Computed values

At the r²SCAN level, Ta3Mo3CN5 (space group P2) shows a mean distance from N to its 6 nearest neighbours of 2.205 Å and a mean distance from C to its 6 nearest neighbours of 2.206 Å.

According to r²SCAN, W6Si3CN2 (space group P2) has a mean distance from N to its 6 nearest neighbours of 2.180 Å and a mean distance from C to its 6 nearest neighbours of 2.173 Å.